Within r²SCAN+rVV10, P4/mmm FePd(100) on R-3c LaAlO3(10-14) (remark: this method failed a lab check: work of separation) is found to have a work per unit area to separate the interface into two free surfaces of 1.65 J m⁻².
Within r²SCAN+rVV10, cubic Pr$_2$O$_3$ (110) with a cubic ThO$_2$ (110) overlayer is found to have a work per unit area to separate the interface into two free surfaces of 2.67 J m⁻², a minimum distance across the interface d$_{min}$ of 2.30 Å and an interfacial dipole energy of 0.454 eV.
cubic KMgF$_3$ (100) with a tetragonal TiAlN$_2$ (001) [rock salt (100)] overlayer was studied in r²SCAN+rVV10 (remark: this method failed a lab check: work of separation), where its work per unit area to separate the interface into two free surfaces equals 0.810 J m⁻².
Within r²SCAN+rVV10, Fd-3m Si(110) on Pm-3m LaAlO3(110) is found to have a work per unit area to separate the interface into two free surfaces of 2.06 J m⁻², a minimum distance across the interface d$_{min}$ of 1.75 Å and an interfacial dipole energy of 2.40 eV.
Within r²SCAN+rVV10, hexagonal Cd (0001) with a cubic HfC (100) overlayer is found to have a work per unit area to separate the interface into two free surfaces of 1.52 J m⁻², a minimum distance across the interface d$_{min}$ of 2.23 Å and a contact potential of 0.501 eV.
Within r²SCAN+rVV10, orthorhombic OsSb$_2$ (110) with a cubic BaS (100) overlayer is found to have a work per unit area to separate the interface into two free surfaces of 0.560 J m⁻², a minimum distance across the interface d$_{min}$ of 2.66 Å and an interfacial dipole energy of -1.18 eV.
cubic AlP (110) with an orthorhombic MoO$_3$ (100) overlayer was studied in r²SCAN+rVV10, where its work per unit area to separate the interface into two free surfaces equals 0.997 J m⁻², its minimum distance across the interface d$_{min}$ equals 1.67 Å and its interfacial dipole energy equals 1.21 eV.
cubic Y$_2$C$_3$ (100) with a cubic Ir (100) overlayer was studied in r²SCAN+rVV10, where its work per unit area to separate the interface into two free surfaces equals 3.72 J m⁻², its minimum distance across the interface d$_{min}$ equals 1.89 Å and its contact potential equals 2.79 eV.
orthorhombic ScSi (010) with a hexagonal Co (10$\bar{1}$0) overlayer was studied in r²SCAN+rVV10, where its work per unit area to separate the interface into two free surfaces equals 3.60 J m⁻², its minimum distance across the interface d$_{min}$ equals 2.29 Å and its contact potential equals 2.17 eV.
Within r²SCAN+rVV10, monoclinic Ba$_2$TiO$_4$ (10$\bar{1}$) with a tetragonal ZnGeP$_2$ (110) overlayer is found to have a work per unit area to separate the interface into two free surfaces of 1.18 J m⁻², a minimum distance across the interface d$_{min}$ of 1.84 Å and an interfacial dipole energy of 3.06 eV.
Within r²SCAN+rVV10, hexagonal WSe$_2$ (0001) with an orthorhombic RuP$_2$ (010) overlayer is found to have a work per unit area to separate the interface into two free surfaces of 0.391 J m⁻², a minimum distance across the interface d$_{min}$ of 3.32 Å and an interfacial dipole energy of 0.227 eV.
cubic Mg$_2$Sn (111) with a tetragonal MgF$_2$ (101) overlayer was studied in r²SCAN+rVV10, where its work per unit area to separate the interface into two free surfaces equals 0.554 J m⁻², its minimum distance across the interface d$_{min}$ equals 2.05 Å and its interfacial dipole energy equals -0.675 eV.